Calculated properties

| crystal | system | method | remark | result |
|---|---|---|---|---|
| a-SiO2 with a surface Si-CH3 concentration of 4.1 × 10¹⁴ cm⁻² | etch step (*O)3Si(CH3) + HF(g) + HF(g) → (*O)3SiF + CH4(g) + HF(g) (HF replacing CH3, with a second HF as the proton's relay), at the Si that starts bonded to O at 1.62, O at 1.64, O at 1.67 and C at 1.85 Å, whose 1.85 Å bond breaks, 1.45 nm² cell | transition-state theory on HSE06-D3(BJ)//r2SCAN+rVV10 with a ωB97M-V cluster correction | r2SCAN+rVV10 missed its lab check on barriers; may include the release of crowding strain; one patch of a glass that a learned potential made; one site of one small amorphous model | log10 of the rate constant of crossing the barrier in s⁻¹ (from the adsorbed state, 25 °C) -28.5; log10 of the rate constant of crossing the barrier in s⁻¹ (from the adsorbed state, 250 °C) -11.5; log10 of the rate constant of crossing the barrier in s⁻¹ (from the adsorbed state, 600 °C) -2.5 |
| rebonded SB steps on clean Si(001)-(2×1) | reaction NH3(g) → NH2* + H* (dissociative adsorption) at two neighbouring rebonded atoms at a step's foot (bare Si and bare Si), 4.73 nm² cell | transition-state theory on HSE06-D3(BJ)//r2SCAN+rVV10 | r2SCAN+rVV10 missed its lab check on barriers; its electronic state is in doubt; other bonds change too; the steps were kept buckled, though a level form with spins is lower in some methods | log10 of the rate constant of crossing the barrier in s⁻¹ (from the adsorbed state, 400 °C) 7.7; log10 of the rate constant of crossing the barrier in s⁻¹ (from the adsorbed state, 600 °C) 8.7; log10 of the rate constant of crossing the barrier in s⁻¹ (from the adsorbed state, 800 °C) 9.4; log10 of the rate constant of crossing the barrier in s⁻¹ (from the adsorbed state, 1000 °C) 9.9 |